We ran HSE06 on PbCd2ZnSe4 (#8) (biaxially strained by +0.8% in the (010) plane) and found that its unit-cell parameter a is 15.62 Å, its lattice parameter b is 4.259 Å, its c is 8.217 Å, its density ρ is 5.738 g/cc, its mean nearest-neighbor separation is 2.599 Å and its min. Se–1NN distance is 2.466 Å. When LuHBrI (#156) is calculated with PET-OMat-S (machine-learned potential) (remark: doubtful: it includes the strain energy of another functional's geometry), the enthalpy of formation is -1.41 eV/atom. When LaYO2Te (#107) is calculated with HSE06, the calculated Eg (direct) is 3.052 eV and the hole effective mass (harmonic mean over directions) is 0.459 m_0. We ran AM05 on La2SbSe (#123) (remark: doubtful: it includes the strain energy of another functional's geometry) and found that its relative energy E_rel (reference: R-3m ordering) is 10.73 meV per atom. When Ti5Al11 (#99) (+3.6% [110] uniaxial strain) is calculated with r2SCAN, the volume is 16.0 A^3/atom. When CrB-type vanadium monoboride (-3% [010] uniaxial strain) is calculated with r2SCAN, the maximum first-shell bond length around vanadium is 2.247 Å and the mean transverse strain ε_trans is 0.455 %. When Zr2MoSi2 (#12) is calculated with MACE-MPA-0 (machine-learned potential), the B0 is 168 GPa. We ran PBEsol on Cu2HgSiS4 (I-42m) and found that its enthalpy of formation is -0.45 eV/atom. We ran BEEF-vdW on ordered Ba0.5Sr0.5TiO3 (#160) and found that its electron effective mass is 1.38 m_0. We ran PBEsol on Ni3Cu (Pmm2) and found that its density ρ is 9.374 g/cc, its mean nearest-neighbor separation is 2.448 Å, its unit-cell parameter a is 2.453 Å, its lattice parameter b is 4.047 Å, its c is 4.275 Å and its average nearest-neighbor distance at the 12-coordinate Cu site is 2.469 Å. We ran PBEsol on NbVRu4Zn2 (#123) (-0.5% [110] uniaxial strain) and found that its volume is 13.7 A^3/atom. When MoPF6 (R-3) is calculated with r2SCAN, the density ρ is 3.764 g/cc, the mean nearest-neighbor separation is 1.981 Å, the unit-cell parameter a is 5.099 Å, the c is 14.16 Å and the average nearest-neighbor distance at the 6-coordinate P site is 1.969 Å. We ran HSE06 on Ni3Ag3Ga2 (Pmmm) and found that its Debye characteristic temperature from elastic data is 323.1 K. We ran LDA on FeCuGa2 (P4/mmm) (remark: doubtful: it relaxed to a cell whose proportions differ from the given one's by over 8%) and found that its N(E) within ~0.2 eV of EF is 0.643 states/eV per atom, its average electron speed at the Fermi level is 3.808 10⁵ m/s and its largest local spin magnetic moment μ_spin is 0.000 μ_B. When silver bismuth ditelluride (AgBiTe2) (#160) is calculated with PBEsol, the enthalpy of formation is 0.05 eV/atom. We ran MACE-MPA-0 (machine-learned potential) on Os9O10 (#2) (remark: without LO-TO splitting) and found that its highest optical phonon frequency at Γ is 493 1/cm. When C6H12N4O8Si (#2) is calculated with MS1 (remark: doubtful: it includes the strain energy of another functional's geometry), the enthalpy of formation is -0.36 eV/atom. We ran r2SCAN+D3(BJ) on Pd3S (Cmcm) (+2% biaxial strain in the (010) plane) and found that its N(E) within ~0.2 eV of EF is 0.370 states/eV per atom, its E_strain is 6.402 meV per atom and its mean biaxial stress (tension positive) is 3.147 GPa. We ran WC on Sc2AuGa3 (#156) ([0001], [11-20] shear strain component = +5.4%) and found that its calculated Eg is 0.00 eV. We ran HSE06 on Pb4SnS2Se3 (#160) and found that its calculated Eg is 0.58 eV. When Ta2Zn (#69) is calculated with r2SCAN, the unit-cell parameter a is 3.564 Å, the lattice parameter b is 4.315 Å, the c is 13.14 Å, the density ρ is 14.05 g/cc, the mean nearest-neighbor separation is 2.788 Å and the min. Ta–1NN distance is 2.788 Å. When Ba2PtNi3 (R-3m) is calculated with SG4, the volume is 17.9 A^3/atom. We ran LDA on Ca4CuO5 (#87) and found that its calculated Eg is 0.00 eV. We ran r2SCAN on Ga3Y4BN8 (#156) and found that its electron effective mass is 0.18 m_0. When Pb3Si3N8 (#174) (in the unit cell of Ge3Si3N8) is calculated with r2SCAN0, the calculated Eg (direct) is 2.328 eV. When HfTi2Si3 (#15) is calculated with PBEsol, the volume is 15.3 A^3/atom. When HfPtNi4 (#216) ([001], [110] shear strain component = +3.38%) is calculated with rSCAN, the N(E) within ~0.2 eV of EF is 0.904 states/eV per atom. We ran BEEF-vdW on K2NaBi (#194) and found that its volume is 42.3 A^3/atom. When CrFe3N4 (Pc) is calculated with MACE-MPA-0 (machine-learned potential), the enthalpy of formation is -0.17 eV/atom. We ran r2SCAN on Cu2FeAlO4 (#162) and found that its density ρ is 5.359 g/cc, its mean nearest-neighbor separation is 1.873 Å, its unit-cell parameter a is 5.089 Å and its c is 11.35 Å. When Pd2Ni (#139) (collinear AFM, moments changing sign from one (101) plane to the next) is calculated with PBEsol, the N(E) within ~0.4 eV of EF is 1.802 states/eV per atom, the largest local spin magnetic moment μ_spin is 0.684 μ_B and the E − E(FM start) is 74.02 meV per Ni atom. We ran HSE12s on ZrPt5Co2 (I4/mmm) (no spin) (remark: doubtful: it includes the strain energy of another functional's geometry) and found that its E − E(FM start) is 2944 meV per Co atom.